Simulation summary

formula	symmetry	method	result
LiBrO4·3H2O	P63mc	r2SCAN+rVV10	incompressibility 27 GPa
Li$_2$CdSb	Fm$\bar{3}$m	r²SCAN	Bader volume averaged over Li sites 3.7 Å^3; Bader volume averaged over Cd sites 28.1 Å^3; Bader volume averaged over Sb sites 41.9 Å^3
Zr4TiIn3	I4/mmm	r²SCAN	V/N 21.6 Å³/atom
La$_5$ZnIn$_4$	P4/mmm	r²SCAN	La 5d contribution to N(E$_F$) in states per eV per La atom 0.79; La 4f contribution to N(E$_F$) in states per eV per La atom 0.073; Zn 3d contribution to N(E$_F$) in states per eV per Zn atom 0.013; In 5s contribution to N(E$_F$) in states per eV per In atom 0.033; In 5p contribution to N(E$_F$) in states per eV per In atom 0.32